DFT results

When Hf(NMe2)4 adsorbed on Ge(100)-(2×1), with one Cl on each dimer atom (associative (non-dissociative) adsorption at 0.78 nm⁻²) is calculated with r2SCAN+rVV10 (remark: not checked against measurements; the gap nearly closes, so it's sensitive to the cell and method; at best metastable, as a reacted form is lower in r2SCAN+rVV10), the adsorption energy, defined as E(adsorbate/surface) − E(surface) − E(free adsorbate) is -0.65 eV.